{"formula": "pristine (110) surface of NiAl", "case": "reaction BuSH → SH* + C4H9* (BuSH = butanethiol), A = 0.92 nm² per cell", "xc": "r2SCAN+rVV10", "Bader charge of the reacting Ni atom at the transition state [e]": -1.32, "Bader charge of the reacting C atom at the transition state [e]": -0.06, "Bader charge of the reacting S atom at the transition state [e]": -0.49}